Calculated properties

(110)-oriented Mo5NbTa4 surface in P4/mmm, 4.5 Å thick film | vdW-DF2 | WF 4.27 eV
VWRu, (100) film, about 8 Å thick | r2SCAN meta-GGA | WF 3.95 eV
(001)-oriented MoNb10 surface in C2/m, 12.3 Å thick film | r2SCAN meta-GGA | WF 3.78 eV
Cs3Rb3Bi2, (11-20) film, about 10 Å thick, with K for the outermost Cs | optB88-vdW (remark: doubtful) | WF 2.77 eV
Sc3AgIn2 in P-3m1, (10-10) surface, 8.5 Å film | r2SCAN+rVV10 | WF 3.71 eV
(110)-oriented AlZnY2 surface in P4/mmm, 7.5 Å thick film | HSE06 hybrid DFT | WF 3.68 eV
Sc6As2S in C2/m, (010) surface, 3.7 Å film | DFT (PBEsol) | WF 2.85 eV
Fe5Pd7 in C2/m, (100) surface, 13.2 Å film | r2SCAN+rVV10 | WF 4.37 eV
Sr3Rh4Zn2, (001) film, about 8 Å thick (on the ordered crystal's own axes) | r2SCAN meta-GGA | WF 2.85 eV
(101)-oriented La4Mg5Ca surface in P4/mmm, 15.4 Å thick film | HSE06 hybrid DFT | WF 2.91 eV
silver, thin (311)-oriented layer, ~10 Å thick, outermost Ag replaced by Pt | r2SCAN meta-GGA | WF 5.43 eV
ScLa2Ge2, thin (100)-oriented layer, ca. 8 Å thick, in the ordered crystal's own setting, outermost La sites occupied by Ce | r2SCAN+SOC | WF 2.82 eV
(010)-oriented Zr3Hf2ScN6 surface in C2/m, 4.8 Å thick film | SOGGA | WF 3.35 eV
(110)-oriented Zr2ScMg surface in Pmm2, 7.7 Å thick film | DFT (PBEsol) | WF 3.89 eV
(10-10)-oriented Ga3FeLa3Ge2 surface in P-62m, 6.2 Å thick film | HSE06 hybrid DFT | WF 3.35 eV
Ti4C2SSe in P-6m2, (11-20) surface, 4.8 Å film | DFT-LDA | WF 4.25 eV
(11-20)-oriented dicobalt nitride surface in P-31m, 9.3 Å thick film | DFT (PBEsol) | WF 4.49 eV
(11-20)-oriented Nb4C2SiGe surface in P-6m2, 4.8 Å thick film | HSE06 hybrid DFT | WF 4.08 eV
(110)-oriented Ru2GeSn surface in P4/mmm, 4.4 Å thick film | v2-sregTM | WF 4.69 eV
MgSc3Zn in Cmcm, (010) surface, 9.5 Å film | r2SCAN meta-GGA | WF 3.26 eV
(110)-oriented Ga4ZnMg5 surface in P4/mmm, 7.0 Å thick film | DFT (PBEsol) (remark: doubtful: the cells may differ in a second way, such as a distortion that only some of them made, so their differences needn't come from the stated change) | WF 4.01 eV
(100)-oriented RuTaO4 surface in I41md, 10.2 Å thick film | DFT (PBEsol) (remark: doubtful) | WF 5.60 eV
Mg3Sc4Hf in P4/mmm, (110) surface, 6.8 Å film | optB88-vdW | WF 3.40 eV
(100)-oriented InZrTe surface in I4/mmm, 4.0 Å thick film | DFT (PBEsol) | WF 4.21 eV